First-principles data

| Crystal | Symmetry | System | Functional | Remark | Specific surface energy [J/m2] |
|---|---|---|---|---|---|
| HgZn2Te3 | Imm2 | (100) surface | r2SCAN+rVV10 | - | 0.36 |
| CoFe$_5$ | Cmmm | (100) surface plane | r2SCAN | - | 2.60 |
| ScNi$_2$O$_4$ | I4$_1$/a | (211) surface plane | r2SCAN | - | 1.49 |
| X2-yttrium orthosilicate | C2/c | (31$\bar{2}$) surface plane | r2SCAN+rVV10 | perhaps lowered by a distortion | 1.49 |
| TiTa4B6 | Cmmm | (010) surface | r2SCAN | - | 3.38 |
| RhZr$_3$ | I$\bar{4}$2m | (100) surface plane | r2SCAN | - | 1.74 |
| Hf$_4$N$_3$ | R$\bar{3}$m | (10$\bar{1}$7) surface plane | PBEsol | - | 1.82 |
| TaMg$_2$N$_3$ | Cmc2$_1$ | (100) surface plane | r2SCAN | - | 1.33 |
| Hf$_3$Sc$_2$Ge$_4$ | P2$_1$/c | (11$\bar{3}$) surface plane | r2SCAN | - | 1.66 |
| RuTiSi | Ima2 | (110) surface plane | r2SCAN | - | 2.56 |
| Mg5Zn6 | Cmmm | (081) surface | r2SCAN | - | 0.82 |
| LaMg4Ni | Pmma | (001) surface, no spin | r2SCAN | - | 0.90 |
| AgBaTeF | P4/nmm | (101) surface plane | r2SCAN+rVV10 | - | 0.63 |
| Ag$_2$SrGeTe$_4$ | I222 | (010) surface plane | r2SCAN | - | 0.18 |
| GeSeS | I2$_1$2$_1$2$_1$ | (112) surface plane | r2SCAN | - | 0.39 |
| InGeSe$_3$ | R$\bar{3}$ | (0001) surface plane | r2SCAN | - | 0.04 |
| Nb$_2$SrKO$_6$ | P4/mmm | (101) surface plane | r2SCAN | - | 1.32 |
| Mo$_2$Ti$_2$C$_3$ | C2/m | (31$\bar{1}$) surface plane | r2SCAN | - | 1.99 |
| Al2GeS | I-42d | (211) surface | r2SCAN+rVV10 | - | 0.96 |
| AlB2-type yttrium diboride | - | (11$\bar{2}$2) surface plane | r2SCAN | - | 1.99 |
| YRh2Si | P63/mmc | (11-24) surface | r2SCAN | - | 1.78 |
| BeCaO$_2$ | P2$_1$2$_1$2$_1$ | (010) surface plane | r2SCAN | - | 0.07 |
| Y$_3$Sb$_5$O$_{12}$ | I$\bar{4}$3m | (411) surface plane | r2SCAN | perhaps lowered by a distortion | 0.93 |
| In$_3$AsS$_3$ | R3m | (12$\bar{3}$2) surface plane | r2SCAN+rVV10 | perhaps lowered by a distortion | 0.34 |